a free-standing (111) film of 4 cation layers cut from cubic (Fm-3m) HfO2, bare, held to its symmetry | r2SCAN+rVV10 (remark: not checked against measurements) | energy of the parent bulk crystal relative to the bulk monoclinic (P21/c) phase: 203.1 meV per cation
a free-standing (111) film of 5 cation layers cut from polar orthorhombic (Pca21) ZrO2, polar axis c, with 4 × (O added as a peroxide) on each face per 46 Å² cell | r2SCAN+rVV10 (remark: not checked against measurements) | energy of the parent bulk crystal relative to the bulk monoclinic (P21/c) phase: 34.8 meV per cation | electron potential energy in vacuum outside the positive polar surface minus that outside the negative one: -1.22 eV | IP − IP_bare (each from the bulk valence band edge and averaged over both faces): 0.52 eV
freestanding Hf0.5Zr0.5O2 membrane with (111) faces and 5 cation layers, derived from the polar oIII polymorph (Pca2_1), alternating hafnium and zirconium planes, polar direction c, 1 by 2 cell of area 91 Å² in which the positive face gains 3 OH⁻ and the negative face gains 3 H⁺ | r2SCAN+rVV10 (remark: not checked against measurements) | energy of the parent bulk crystal relative to the bulk monoclinic (P21/c) phase: 38.7 meV per cation